First-principles data

r2SCAN-D4//PBE0-D3(BJ) gives the gas-phase reaction Pb(NEtMe)2 → Pb(NHMe)(NEtMe) + C2H4 (remark: not checked against measurements) a heat of reaction at 298 K (ΔH, negative if exothermic) of 79.1 kJ mol⁻¹.
optB88-vdW//PBE0-D3(BJ) predicts that the gas-phase reaction Si(CH3)3(OCH(CH2N(CH3)2)(CH3)) → CH3N(CH3)CH2CHCH2 + Si(CH3)3(OH) (remark: not checked against measurements) has a ΔH_rxn at 298 K of 65.0 kJ mol⁻¹.
ωB97M-V//PBE0-D3(BJ) predicts that the gas-phase reaction Te(iPr)2 + HF → Te(iPr)F + C3H8 (remark: not checked against measurements) has a heat of reaction at 298 K (ΔH, negative if exothermic) of 4.1 kJ mol⁻¹, a reaction Gibbs energy, Δ_rG, at T = 298 K and p = 1 bar of -8 kJ mol⁻¹, a reaction Gibbs energy, Δ_rG, at T = 500 K and p = 1 bar of -16 kJ mol⁻¹ and a reaction Gibbs energy, Δ_rG, at T = 700 K and p = 1 bar of -24 kJ mol⁻¹.
PBE0-D3(BJ)//ωB97X-D3(BJ) gives the gas-phase reaction Hf(N(CH3)2)3Cp + Si(OH)(NH2)3 → Hf(OSi(NH2)3)(N(CH3)2)2Cp + HN(CH3)2 (second reactant: a molecular model of a silanol on nitride; surface modeled: silicon nitride) (remark: not checked against measurements) a heat of reaction ΔH at 298 K of -91.1 kJ mol⁻¹.
PBE0-D3(BJ)//ωB97X-D3(BJ) gives the gas-phase ligand exchange Ru(C2H5)Cp(CO)2 + AlH(CH3)2 → RuHCp(CO)2 + Al(C2H5)(CH3)2 (remark: not checked against measurements) a heat of reaction ΔH at 298 K of -60.3 kJ mol⁻¹.
PBE0-D3(BJ)//ωB97X-D3(BJ) predicts that the gas-phase protolysis Ru(C2H5)Cp(CO)2 + HI → Ru(C2H5)I(CO)2 + CpH (remark: the same calculation in ωB97M-V missed its lab check on transition metals' reaction enthalpies) has a heat of reaction ΔH at 298 K of 68.9 kJ mol⁻¹.
ωB97M(2)//PBE0-D3(BJ) gives the gas-phase reaction ZnH(iPr) → ZnH2 + propene (remark: not checked against measurements) a heat of reaction at 298 K (ΔH, negative if exothermic) of 86.3 kJ mol⁻¹.
r2SCAN+rVV10//PBE0-D3(BJ) gives the gas-phase reaction SiH3N(C(CH3)(NCH3))(CH3) → SiH3N(C(CH3)(N))(CH3) + CH3 (remark: not checked against measurements) a ΔH_rxn at 298 K of 299.9 kJ mol⁻¹.
ωB97M(2)//PBE0-D3(BJ) predicts that the gas-phase reaction BH2(NEt2) → BH3 + EtN=CHMe (remark: not checked against measurements) has a heat of reaction at 298 K (ΔH, negative if exothermic) of 237.6 kJ mol⁻¹.
PBE0-D3(BJ)//ωB97X-D3(BJ) gives the gas-phase reaction MoO2Br2 + cyclo[CH2SiH2CH2SiH2] → MoO2(CH2SiH2CH2SiH2Br)Br (second reactant: a molecular model of a carbosilane ring of two Si; surface modeled: a low-k organosilicate) (remark: not checked against measurements; the new group bends back onto the metal, which a surface may not allow) a heat of reaction ΔH at 298 K of -70.6 kJ mol⁻¹.
ωB97M(2)//PBE0-D3(BJ) predicts that the gas-phase reaction HfCp2Cl2 + NH3 → HfCpCl2(NH2) + CpH (remark: not checked against measurements) has a heat of reaction at 298 K (ΔH, negative if exothermic) of 80.2 kJ mol⁻¹.
PW6B95-D3(BJ)//ωB97X-D3(BJ) gives the gas-phase ligand exchange Co(CH2CHCH2)(CO)3 + AlH3 → CoH(CO)3 + AlH2(CH2CHCH2) (remark: not checked against measurements) a heat of reaction ΔH at 298 K of 32.9 kJ mol⁻¹.